Computed values

## beta-gallium oxide (space group C2/m, #12), S incorporated on the O sublattice, charge +3, spin 1/2, on the O site with 3 Ga at a mean 1.91 Å, about C1 symmetry, nucleus: O with 3 Ga at 1.80 to 1.95 Å, 2.96 Å from the atom with the most spin
r²SCAN on HSE06 geometries results
remark: this charge is never the stable one
C_Q(¹⁷O): 6.30 MHz
∫(ρ↑ − ρ↓) dV over the atom's Voronoi cell: 0.042 electrons

## cassiterite (tin dioxide), Ni incorporated on the Sn sublattice, charge +1, spin 1/2, about C2v symmetry, nucleus: O with 1 Ni at 1.85 Å and 2 Sn at 2.11 Å, 3.78 Å from the atom with the most spin
DD-PBE0 on HSE06 geometries results
remark: the sign means little, as η is near 1
C_Q(¹⁷O): 9.71 MHz

## hafnon (hafnium silicate), Cu incorporated on the Hf sublattice, charge +1, spin 2, about C1 symmetry, nucleus: O with 1 Si at 1.67 Å and 1 Hf at 2.15 Å, 2.94 Å from the atom with the most spin
r²SCAN on HSE06 geometries results
remark: a lower, rearranged state exists
C_Q(¹⁷O): -10.1 MHz
∫(ρ↑ − ρ↓) dV over the atom's Voronoi cell: 0.640 electrons

## ordered Hf0.5Zr0.5O2 (space group Pc, #7), complex of Si incorporated on the Hf sublattice and Si incorporated on the Hf sublattice, polar orthorhombic phase, Hf and Zr in alternate (001) planes, charge -1, spin 1/2, about C1 symmetry, nucleus: O with 2 Zr at 2.09 to 2.31 Å and 2 Hf at 2.18 to 2.27 Å, 3.91 Å from the atom with the most spin
r²SCAN on HSE06 geometries results
remark: this charge is never the stable one
C_Q(¹⁷O): -1.19 MHz
∫(ρ↑ − ρ↓) dV over the atom's Voronoi cell: 0.021 electrons